When Hf1 Mo1 N1 (space group Pm) is calculated with PET-OMat-S (machine-learned potential), the V/N is 14 A^3/atom. When Ge5 Sn1 (space group P2/m) (biaxially strained by -1.2% in the (001) plane) is calculated with SevenNet-l3i5 (machine-learned potential), the E(ε) − E(0) is 2.052 meV/atom and the mean in-plane normal stress in the tension-positive convention is -1.097 GPa. When Ga1 Mn3 (space group Pm-3n) is calculated with r2SCAN (remark: not the ground state; doubtful), the density of states N(E) averaged over approximately EF ± 0.2 eV is 1.206 states/eV per atom. When Co1 Ge2 Na2 O6 (space group Fdd2) is calculated with PBE+U, the V/N is 15 A^3/atom. When As2 B1 In3 P2 (space group Pmm2) is calculated with LDA, the E_f is 0.0 eV/atom. We ran PBE on Co1 Mg1 O2 (space group P3m1) (remark: not the ground state) and found that its net spin moment is 0.7 Bohr magnetons per atom. We ran PBEsol on C2 Nb1 Zr1 (space group P4/nmm) and found that its E_f is -0.8 eV/atom. We ran PBE on Cu3Al5 (space group Pmm2) and found that its cell parameter a is 3.793 Å, its length of lattice vector b is 5.603 Å, its cell parameter along the c axis is 5.435 Å, its D_calc is 4.680 g/cm³, its average distance from each atom to its closest neighbor is 2.638 Å and its shortest Cu–neighbor distance in the first coordination shell is 2.620 Å. We ran LDA on La2AuCoSb4 (space group P-4m2) (+0.75% biaxial strain in the (001) plane) and found that its computed E_gap is 0.0 eV. We ran HSE06 on Cd1 Ge4 O10 Zn1 (space group Amm2) and found that its computed E_gap is 2.7 eV. When C6 Pb1 Sn5 (space group P3m1) is calculated with PET-MAD-S 1.6 (machine-learned potential) (remark: without LO-TO splitting), the highest Γ-point phonon frequency is 633 cm-1. We ran r2SCAN on Al1 In2 N5 Sc2 (space group C2/m) and found that its hole effective mass mh* harmonically averaged over directions is 0.723 m₀. When Hf1 O6 Sr2 Zr1 (space group P4mm) is calculated with MACE-MPA-0 (machine-learned potential), the stiffness matrix element C44 is 36.08 GPa, the Poisson's ratio (Hill) is 0.312, the speed of sound (longitudinal, polycrystalline) is 6.022 km s⁻¹, the aggregate shear-wave velocity VS is 3.149 km s⁻¹ and the Debye temperature (elastic) is 429.4 K. We ran r2SCAN on C1 Cd1 Ge1 S1 (space group Pmm2) and found that its lowest Γ-point phonon frequency excluding acoustic modes (imaginary reported as negative) is 98.01 cm-1. We ran r2SCAN on Ge7Se6Te (space group C2/m) (remark: doubtful: it includes the strain energy of another functional's geometry) and found that its E_f is -0.1 eV/atom. We ran rigid-ion Morse (force field) on Ge1 O6 Si2 (space group C222) (biaxially strained by +1.5% in the (001) plane) and found that its E(ε) − E(0) is 2.696 meV/atom and its mean in-plane normal stress in the tension-positive convention is 1.923 GPa. We ran LDA on Se1 Te1 (space group P3_221) (biaxially strained by +1.6% in the (0001) plane) and found that its lowest Γ-point phonon frequency excluding acoustic modes (imaginary reported as negative) is 41.15 cm-1. We ran PBEsol on Al1 As2 Sc1 (space group R3m) and found that its hole effective mass mh* harmonically averaged over directions is 0.454 m₀. We ran PBEsol on Hf1 O8 Si2 Sn1 (space group Imm2) (biaxially strained by +1.6% in the (001) plane) and found that its V/N is 10 A^3/atom. We ran MACE-MPA-0 (machine-learned potential) on C (space group R-3m) (initial space group R-3m, form 2) (remark: doubtful: it includes the strain energy of another functional's geometry) and found that its total energy with respect to the R-3m structure (form 1) is 0.050 meV/atom. We ran MACE-MPA-0 (machine-learned potential) on rhombohedral Bi (+3% uniaxial deformation along [1-100]) (remark: doubtful: it relaxed to a cell whose proportions differ from the given one's by over 8%) and found that its E(ε) − E(0) is 1.792 meV/atom and its uniaxial stress (+ tensile, − compressive) is 0.382 GPa. When Al1 Bi2 O6 Sc1 (space group P4/mmm) is calculated with PBE (remark: doubtful: it includes the strain energy of another functional's geometry), the E_f is -2.0 eV/atom. We ran PBE on F12 K2 Pb1 W1 (space group Cmmm) and found that its computed E_gap is 2.0 eV. We ran r2SCAN on Al3 Co1 Ni1 Pt1 (space group Amm2) and found that its V/N is 13 A^3/atom.